Si$_2$CSn (Fmm2) (+2% uniaxial strain along [001]) was studied in DFT (PBEsol), where its isotropic shear modulus μ (Hill approximation) equals 52.34 GPa, its E$_{VRH}$ equals 132.5 GPa, its ΔE vs. the undeformed cell equals 3.229 meV per atom, its uniaxial stress (tension positive) equals 2.903 GPa, its VRH Poisson's ratio equals 0.266 and its isotropic aggregate V$_P$ equals 6.297 km/s.
Within DFT (PBEsol), vanadium metal (V) (Im-3m) is found to have a lattice parameter a of 2.958 Å, a volumetric mass density of 6.536 g/cm^3, a mean nearest-neighbour distance of 2.562 Å, a shortest V–neighbor distance in the first coordination shell of 2.562 Å and a maximum first-shell V–neighbour separation r$_{max}$ of 2.562 Å. Experiment gives it a = 3.024 Å (298 K, X-ray diffraction) and a density of 6100 kg/m³ (at STP).
LuCuS$_2$ (P3m1) was studied in BLYP, where its E$_f$ equals -1.5 eV per atom.
Within DFT (PBEsol), TaNbMo (I4mm) is found to have an electron-phonon resistivity at 300 K of 9 uOhm cm.
Within HSE03, Al2NP (Pmc21) is found to have a theoretical min. direct gap of 1.313 eV.
C54 titanium disilicide (-1% biaxial strain in the (001) plane) was studied in DFT (PBEsol), where its electron-phonon resistivity at 300 K equals 10 uOhm cm. Experimentally, unstrained TiSi2 (Fddd) has a resistivity of 17 μΩ cm.
Within EAM (force field), NiCuAl$_2$ (R3m) (remark: doubtful: it relaxed to a cell whose proportions differ from the given one's by over 8%) is found to have a compression modulus of 81 GPa.
Within DFT (PBE), B3 beryllium selenide is found to have a m$_h$* (harmonic average over directions) of 0.359 m₀.
FeAg$_3$ (Pm-3m) was studied in EAM (force field) (remark: not the ground state), where its isotropic shear modulus μ (Hill approximation) equals 46.62 GPa, its E$_{VRH}$ equals 125.1 GPa, its maximum phonon frequency at Γ (simulation cell) equals 204.7 cm⁻¹, its mixing energy relative to Ag and Fe in the Fm-3m structure equals -14.67 meV per atom, its VRH Poisson's ratio equals 0.342 and its isotropic aggregate V$_P$ equals 4.438 km/s.
2H-tin(IV) sulfide (-1% biaxial strain in the (0001) plane) was studied in PBE+D3(BJ), where its compression modulus equals 38 GPa. As measured, unstrained SnS2 (P-3m1) has a bulk modulus of 27.9 GPa.
Within DFT (PBE), rock salt indium(III) phosphide (Fm-3m) (remark: doubtful) is found to have a Fermi velocity averaged over the Fermi surface of 7.124 10⁵ m/s.
Within DFT (PBEsol), ordered RbI$_{0.25}$Cl$_{0.75}$ (Pm-3m) is found to have an electron effective mass m* of 0.40 m₀.
Within DFT (PBEsol), AuCuSn$_2$ (P-3m1) is found to have a Θ$_D$ (elastic) of 217.2 K.
Li$_3$Au (Fm-3m) (+1.5% uniaxial strain along [001]) was studied in r2SCAN meta-GGA, where its average DOS within approximately ±0.2 eV of the Fermi level equals 0.301 states/eV per atom, its Fermi velocity averaged over the Fermi surface equals 7.845 10⁵ m/s, its Drude plasma energy ħω_p averaged over directions equals 6.076 eV, its in-plane Drude plasma frequency equals 6.068 eV, its Drude plasma frequency for light polarized along c equals 6.093 eV and its ΔE vs. the undeformed cell equals 0.107 meV per atom.
B$_2$NP (P3m1) was studied in GFN1-xTB (tight binding), where its average volume per atom equals 9 Å³ per atom.
Within optB88-vdW, TiCoCu$_2$ (P4mm) is found to have an average volume per atom of 13 Å³ per atom.